DFT results

MACE-MPA-0 (machine-learned potential) predicts that MgAg2SnTe4 in I-4 (-2.4% uniaxial strain along [100]) (remark: without LO-TO splitting) has a highest Γ-point phonon frequency of 217 1/cm.
DFT (PBEsol) predicts that SbInF6 in R-3, rhombohedral has a bulk modulus K of 8 GPa.
r2SCAN+D3(BJ) gives TiSnS2Se2 in P1, triclinic a density ρ of 4.689 g/cc, a mean nearest-neighbour (NN) spacing of 2.472 Å and an average distance from Ti to its 6 nearest neighbors of 2.527 Å.
r2SCAN+D3(BJ) predicts that In2BiSbSe4Te2 in Cm, monoclinic (remark: doubtful) has an electron band mass of 0.26 m0.